Computed values

SnSi7Ge2 in Cm / r2SCAN-L (remark: doubtful: it includes the strain energy of another functional's geometry) / formation energy from the elements 0.1 eV per atom
Ti2TaGe3 in Pmmm / MACE-MPA-0 (machine-learned potential) / formation energy from the elements -0.2 eV per atom
BaFeSO6 in P312 / DFT (r2SCAN) / formation energy from the elements -1.7 eV per atom
Mg4Zn4S5Se3 in R3m / DFT (r2SCAN) / formation energy from the elements -1.2 eV per atom